DFT results

Ta2OsIr2NiZn2 (space group C222), C222 ordering by BEEF-vdW (remark: doubtful: it includes the strain energy of another functional's geometry) => energy relative to the P-4m2 ordering 6.394 meV/atom
Cd4S2SeTe (space group Pmm2) by DFT-r2SCAN => energy relative to the P-4m2 ordering -3.212 meV/atom
Tl2SbBi (space group F-43m) by DFT (LDA) (remark: doubtful: it includes the strain energy of another functional's geometry) => energy relative to the P-4m2 ordering 0.561 meV/atom
In4BiAs2Sb (space group C2) by DFT-HSE06 (remark: doubtful: it includes the strain energy of another functional's geometry) => energy relative to the P-4m2 ordering 1.170 meV/atom
Ga4NPAs2 (space group C2) by DFT-r2SCAN => energy relative to the P-4m2 ordering -3.666 meV/atom
In4PAsSb2 (space group Pmm2) by DFT-r2SCAN => energy relative to the P-4m2 ordering -5.762 meV/atom
Cs3RbSe2 (space group I-42d) by HISS+SOC (remark: doubtful: it includes the strain energy of another functional's geometry) => energy relative to the P-4m2 ordering -1.060 meV/atom
Ni2SSe (space group P42/mcm) by PET-OMat-S (machine-learned potential) => energy relative to the P-4m2 ordering -4.869 meV/atom
CuPt-ordered CuGaS2 by RPA@r2SCAN => energy relative to the P-4m2 ordering 104.3 meV/atom
Ti2MnPt2CoAl2 (space group C222), C222 order by DFT-r2SCAN (remark: doubtful) => energy relative to the P-4m2 ordering -0.951 meV/atom